Computed values

Q: What does DFT (PBEsol) give for SrPdCd4 intermetallic [P-6m2, hexagonal]?
A: The K0 is 64 GPa.

Q: What does MACE-MPA-0 (machine-learned potential) give for W2TiCr3 [Amm2]?
A: The K0 is 246 GPa.